Simulation summary

velikite (Cu2HgSnS4), As(Hg), 1 in every 4 substituted
functional: PBEsol
computed E_gap (HOMO-LUMO): 0.000 eV

Hf2TiVO8 (Pmmm, orthorhombic), neutral vanadium antisite on the Hf site (site 2 of 2), 36-atom supercell
functional: HSE06
computed E_gap (HOMO-LUMO): 1.958 eV
net μ_spin per cell: 4 μ_B
largest atomic spin magnetic moment: 0.916 μ_B